| compound | case | method | remark | Ir 4f7/2 binding energy (referenced to the Fermi level, calibrated to one measured line) [eV] | Ir 4f7/2 BE shift from the substrate signal [eV] |
|---|---|---|---|---|---|
| clean Ir(111) surface | surface Ir atom (bonded to 9 Ir, and to C of the adsorbate; 0.1 Å above the adsorbate-free surface's top heavy atom) beside reacted ZnEt2 (split into C2H5Zn (on Ir) and C2H5 (on Ir)), coverage = 0.98/nm2 | RPBE ΔSCF on r2SCAN+rVV10 geometries | its lab check passed, but had no case like this; other products may be lower | 60.49 | -0.32 |